We ran transition-state theory with Eckart tunneling on PW6B95-D3(BJ)//ωB97X-D3(BJ) on the gas-phase oxidative addition of SiH2Cl2 to PtCl2(CO) to form Pt(SiH2Cl)Cl3(CO) (remark: the same calculation in ωB97M-V missed its lab check on rates; part of the path wasn't followed, so the barrier may be higher; overstated, as the saddle lies below the reactants; may be far slower at low pressure) and found that its log10 of the rate constant in cm³ molecule⁻¹ s⁻¹ (100 °C, high-pressure limit) is -12.5, its log10 of the rate constant in cm³ molecule⁻¹ s⁻¹ (200 °C, high-pressure limit) is -13.2, its log10 of the rate constant in cm³ molecule⁻¹ s⁻¹ (300 °C, high-pressure limit) is -13.5 and its log10 of the rate constant in cm³ molecule⁻¹ s⁻¹ (400 °C, high-pressure limit) is -13.8.